Relaxed structures from a DFT study of an extra Cl atom in amorphous TiN

They can include metastable forms, forms that only their symmetry keeps from distorting, and reference structures, such as a clean host or a free molecule. Many lattices were held, and may come from another functional. Learned potentials proposed many of the starting structures, and made any amorphous part.

A cell of the glass after its guest was taken out (60 N and 60 Ti atoms), relaxed in r2SCAN:
120
Lattice="10.8722 -0.0837 -0.251 -0.084 10.8625 -0.0064 -0.2548 -0.0073 11.0238" pbc="T T T"
N 6.895 6.204 -0.082
N 3.775 8.003 -0.085
Ti 5.431 4.859 0.283
N 0.079 0.614 0.366
Ti 7.275 10.535 0.455
Ti 10.19 2.528 0.59
N 9.188 4.401 0.617
Ti 10.412 9.345 0.561
N 5.682 0.566 0.696
N 3.617 3.877 0.695
Ti 4.164 1.872 0.784
N 8.428 1.64 1.006
N 2.937 0.028 1.134
N 1.3 5.659 1.173
N 9.373 7.638 1.183
Ti 2.482 8.852 1.179
N 6.125 3.207 1.28
Ti 5.337 7.715 1.294
Ti 1.807 3.811 1.449
Ti 8.015 6.22 1.653
Ti 7.902 3.467 2.016
N 4.837 5.911 2.04
Ti 1.055 0.568 2.136
Ti 0.137 6.735 2.19
N 10.18 10.175 2.36
Ti 6.208 1.233 2.606
N 0.393 2.497 2.617
Ti 4.571 3.902 2.606
Ti 2.918 6.189 2.626
N 6.945 7.69 2.577
N 4.246 8.933 2.644
N 7.422 10.388 2.647
Ti 8.676 8.754 2.743
Ti 9.037 0.832 2.77
N 1.569 7.825 2.81
Ti 3.807 0.001 2.986
N 4.322 1.949 2.999
N 2.657 4.316 3.325
N 7.901 5.174 3.289
N 7.686 2.259 3.57
Ti 5.981 9.159 3.593
Ti 2.477 2.319 3.713
Ti 6.082 6.195 3.732
N -0.03 5.597 3.809
N 1.894 10.732 3.839
Ti 2.715 8.684 4.209
Ti 0.209 3.664 4.279
N 5.504 4.321 4.393
N 9.631 8.195 4.361
N 5.622 0.238 4.454
Ti -0.084 9.982 4.468
Ti 9.297 6.238 4.597
N 3.353 6.77 4.572
N 9.34 0.357 4.835
Ti 7.452 3.908 4.78
Ti 7.42 0.906 5.083
Ti 3.678 4.826 5.13
Ti 1.299 6.301 5.098
N 6.063 7.746 5.126
N 1.317 2.196 5.324
Ti 4.948 2.361 5.259
N 9.64 3.345 5.298
Ti 2.307 0.185 5.783
Ti 10.495 1.684 5.909
N 3.497 9.334 5.984
Ti 4.363 7.531 6.105
N 6.904 2.453 6.239
N 1.973 4.809 6.179
N 8.059 5.4 6.157
N -0.146 6.422 6.446
N 0.359 10.554 6.423
Ti 5.061 10.582 6.424
N 3.898 1.3 6.603
Ti 7.248 8.296 6.606
Ti 0.086 8.419 6.573
Ti 2.443 2.882 6.844
N 4.339 3.953 6.826
Ti 9.164 10.344 6.774
N 7.106 10.396 6.816
Ti 8.616 3.585 7.117
N 9.179 8.365 7.173
Ti 9.169 6.303 7.464
Ti 0.613 4.961 7.577
N 9.427 1.462 7.71
Ti 3.345 5.458 7.849
Ti 7.441 1.395 7.896
Ti 3.083 9.213 7.958
N 3.701 7.374 8.081
N 6.586 7.747 8.277
N 1.135 8.65 8.269
Ti 0.937 10.758 8.277
Ti 5.37 3.649 8.433
N 9.817 4.446 8.46
N 4.774 10.286 8.524
Ti 3.69 1.108 8.591
N 1.858 1.967 8.671
Ti 6.616 9.732 8.83
Ti -0.011 2.704 8.918
N 7.294 3.328 8.906
Ti 10.275 8.346 9.087
N 1.699 5.556 9.192
N 4.583 5.137 9.399
N 9.213 6.638 9.521
N 2.512 10.48 9.529
Ti 9.493 0.369 9.598
Ti 5.157 7.217 9.557
N 7.333 0.588 9.681
N 4.68 2.361 9.75
Ti 2.038 7.468 9.691
Ti 2.634 3.661 9.857
Ti 8.138 4.892 9.952
N 8.798 9.45 10.077
Ti 0.079 5.224 10.358
Ti 7.907 7.729 10.49
Ti 1.614 1.032 10.579
Ti 6.619 2.206 10.61
Ti 4.226 10.042 10.559
N 0.703 3.271 10.718
N 6.01 8.866 10.728
N 0.698 8.38 10.949

A cell of the glass with one added Cl atom (1 Cl, 60 N and 60 Ti atoms), relaxed in r2SCAN:
121
Lattice="10.8722 -0.0837 -0.251 -0.084 10.8625 -0.0064 -0.2548 -0.0073 11.0238" pbc="T T T"
N 6.989 6.098 -0.117
N 0.874 8.459 0.157
Ti 5.518 4.757 0.324
Ti 7.341 10.507 0.416
N -0.008 0.614 0.516
N 5.665 0.473 0.642
Ti 10.202 2.498 0.647
N 3.562 3.811 0.707
N 9.38 4.428 0.716
Ti 10.316 9.424 0.67
Ti 4.184 1.822 0.759
N 8.391 1.557 0.895
N 1.483 5.804 0.917
Ti 2.673 9.122 1.084
N 9.346 7.644 1.248
Ti 5.313 7.681 1.198
N 5.936 3.003 1.34
N 2.699 0.331 1.384
Ti 1.801 3.94 1.462
Ti 8.074 6.139 1.631
Ti 7.83 3.381 1.805
N 4.834 5.871 1.976
Ti 0.265 6.906 1.951
Ti 0.924 0.598 2.347
N 4.266 9.081 2.418
N 6.876 7.643 2.468
N 1.785 7.963 2.474
N 10.148 10.074 2.536
Ti 6.074 1.206 2.591
Ti 4.503 3.868 2.623
Ti 2.947 6.298 2.552
Ti 8.955 0.793 2.715
N 0.442 2.575 2.691
N 7.34 10.375 2.678
Ti 8.543 8.736 2.799
N 4.076 1.995 3.091
Ti 3.669 0.056 3.158
Ti 10.01 3.916 3.33
N 2.628 4.437 3.293
N 8.004 5.069 3.316
N 7.623 2.126 3.466
Ti 5.896 9.153 3.498
Ti 6.133 6.127 3.638
N -0.122 5.854 3.658
Ti 2.227 2.569 3.915
N 1.771 10.64 3.999
Ti 2.468 8.616 4.192
N 5.476 0.22 4.426
N 5.449 4.295 4.356
N 3.176 6.763 4.538
Ti 7.346 3.614 4.616
N 8.913 8.223 4.613
Ti 9.225 6.299 4.663
Ti -0.094 9.919 4.652
N 9.39 0.442 4.894
Ti 7.38 0.72 5.022
N 6.005 7.817 5.02
N 0.822 8.193 5.017
Ti 3.609 4.839 5.138
Ti 1.136 6.245 5.119
Ti 4.861 2.305 5.215
N 9.45 3.573 5.215
N 1.4 2.014 5.583
Ti 10.417 1.948 5.762
Ti 2.296 0.16 5.938
Ti 4.343 7.565 5.928
N 3.438 9.301 6.028
N 6.877 2.313 6.117
N 1.969 4.84 6.316
N 10.461 6.241 6.296
Ti 7.463 8.321 6.346
Cl 7.269 5.49 6.372
Ti 5.008 10.515 6.45
N 0.43 10.382 6.618
N 3.923 1.256 6.672
N 7.149 10.322 6.739
N 4.33 3.991 6.816
Ti 9.28 10.41 6.816
Ti 2.5 2.896 6.933
Ti 0.219 8.275 6.872
Ti 8.544 3.492 7.184
N 9.319 8.45 7.375
N 9.387 1.51 7.625
Ti 0.501 4.914 7.6
Ti 7.384 1.323 7.808
Ti 8.979 6.487 7.775
N 4.133 7.238 7.811
Ti 3.283 5.491 7.912
Ti 3.195 8.925 8.2
N 6.998 7.662 8.299
Ti 5.244 3.605 8.452
N 9.685 4.4 8.505
N 4.854 10.2 8.489
Ti 1.075 10.622 8.464
Ti 3.65 0.991 8.64
N 1.248 8.389 8.557
N 1.806 1.862 8.694
Ti 6.784 9.622 8.741
N 7.16 3.249 8.819
Ti -0.049 2.632 8.905
N 1.608 5.454 9.171
Ti 10.311 8.423 9.243
N 4.576 5.125 9.45
Ti 5.316 7.079 9.461
Ti 9.442 0.415 9.639
N 7.304 0.551 9.598
N 9.446 6.648 9.658
N 4.581 2.322 9.783
N 2.601 10.432 9.777
Ti 2.591 3.535 9.854
Ti 8.05 4.656 10.02
N 8.752 9.479 10.155
Ti 1.833 7.154 10.283
Ti -0.062 5.032 10.383
Ti 7.924 7.669 10.445
Ti 4.495 9.919 10.429
Ti 6.548 2.127 10.544
N 3.566 7.975 10.619
Ti 1.48 1.057 10.717
N 6.112 8.752 10.687
N 0.718 3.153 10.767
